Computed values

According to HSE06, with a core hole and no reference, delafossite CuLaO2 in #166 (element: O) has a mean O 1s binding energy with a core hole in HSE06 of 527.34 eV.
At the HSE06, with a core hole and no reference level, LaAl3Sn2O8 in Pn-3m (element: O) shows a mean O 1s binding energy with a core hole in HSE06 of 527.50 eV.
At the HSE06, with a core hole and no reference level, Ba4Al8O15 in P6322 (element: O) shows a mean O 1s binding energy with a core hole in HSE06 of 529.14 eV.